DFT results

BaSrTiO4 in I4mm, electrons by HSE06 + spin-orbit coupling -> Seebeck coefficient at 600 K (doping 1e+18 per cm³) -600 μV/K, Seebeck coefficient at 600 K (doping 1e+19 per cm³) -402 μV/K, Seebeck coefficient at 600 K (doping 1e+20 per cm³) -204 μV/K, Seebeck coefficient at 600 K (doping 1e+21 per cm³) -40 μV/K
CaAgBi in P63/mmc, holes by HSE06 + spin-orbit coupling -> Seebeck coefficient at 300 K (doping 1e+18 per cm³) -34 μV/K, Seebeck coefficient at 300 K (doping 1e+19 per cm³) -34 μV/K, Seebeck coefficient at 300 K (doping 1e+20 per cm³) -23 μV/K
cubic BAs, XPS B 1s signal, reference: ZrB2, in space group 191 by DFT-r2SCAN -> binding energy from the valence band top 188.35 eV, binding energy shift 0.45 eV, initial state part of the shift 0.37 eV, screening part of the shift 0.08 eV
CoCrS2 in P-4m2, at 300 K by r2SCAN+rVV10 (remark: metallic, and in good metals electrons carry most of the heat; the lattice part leaves out scattering by electrons, so may be too high) -> lattice thermal conductivity within one 100 nm grain (a) 16 W/(m K), lattice thermal conductivity within one 100 nm grain (b) 16 W/(m K), lattice thermal conductivity within one 100 nm grain (c) 1.4 W/(m K)
ThCr2B6 in Immm, electrons by r2SCAN + spin-orbit coupling (remark: The undoped crystal's own electrons and holes change the coefficient by 10 μV/K or more up to 10²¹ per cm³ at 300 K, up to 10²¹ at 600 K and up to 10²¹ at 900 K, and the second set's often at heavier doping and lower temperature too. Those values, of which some even have their sign reversed, hang on the overlap, and on giving electrons and holes the same relaxation time. r2SCAN can close a real gap) -> Seebeck coefficient at 300 K (doping 1e+18 per cm³) 13 μV/K, Seebeck coefficient at 300 K (doping 1e+19 per cm³) 13 μV/K, Seebeck coefficient at 300 K (doping 1e+20 per cm³) 13 μV/K, Seebeck coefficient at 300 K (doping 1e+21 per cm³) 10 μV/K
Ag6CrSiO8 in I41/amd by HSE06 + spin-orbit coupling -> undoped Seebeck coefficient (a, 600 K) -297 μV/K, undoped Seebeck coefficient (a, 900 K) -253 μV/K, undoped Seebeck coefficient (c, 600 K) -271 μV/K, undoped Seebeck coefficient (c, 900 K) -217 μV/K
Ba2AgP in R-3m by r2SCAN+rVV10 -> rms displacement along one axis at 0 K (Ba) 0.043 Å, rms displacement along one axis at 0 K (Ag) 0.059 Å, rms displacement along one axis at 0 K (P) 0.060 Å
CaPtP in Pmc21 by HSE06 + spin-orbit coupling -> undoped conductivity over relaxation time (a, 300 K) 2.0 ×10¹⁸ per Ω m s, undoped conductivity over relaxation time (a, 600 K) 4.6 ×10¹⁸ per Ω m s, undoped conductivity over relaxation time (a, 900 K) 8.1 ×10¹⁸ per Ω m s, undoped conductivity over relaxation time (b, 300 K) 2.0 ×10¹⁸ per Ω m s, undoped conductivity over relaxation time (b, 600 K) 4.4 ×10¹⁸ per Ω m s, undoped conductivity over relaxation time (b, 900 K) 6.7 ×10¹⁸ per Ω m s